DFT results

With optB88-vdW, we obtain for the (10-11) GaAlO₃ surface in R-3, No. 148 (12.1 Å film) an ionization energy of 7.25 eV. Calculations on a two-dimensional crystal of HfZrS₄ in P2/m, No. 10 (3 layers) with optB88-vdW yield an ionization energy of 6.79 eV. Calculations on a two-dimensional crystal of HfSSe in P3m1, No. 156 (1 layer) with PBE yield an ionization energy of 5.86 eV. With HSE06@PBE, we obtain for the (11-20) In₂GaAlN₄ surface in P3m1, No. 156 (8.4 Å film) an ionization energy of 6.12 eV. Calculations on the (10-10) MgZnO₂ surface in R-3m, No. 166 (5.2 Å film) with PBE0@PBE yield an ionization energy of 5.82 eV. Calculations on the (100) RbCuTe surface in P4/nmm, No. 129 (9.4 Å film) with HSEsol yield an ionization energy of 3.55 eV. With HSE06, we obtain for a two-dimensional crystal of InOCl in Pmmn, No. 59 (1 layer) an ionization energy of 8.72 eV. Calculations on the (11-20) B4 MgSe surface (6.3 Å film) with HSE06@PBE yield an ionization energy of 6.77 eV.